Calculated properties

* trigonal KBa2Nb3O9 (10-11) surface (P-3m1): DFT-r2SCAN work function 3.11 eV
* orthorhombic ScNbP (Pnma): DFT-r2SCAN shear modulus 96 GPa, Young's modulus 237 GPa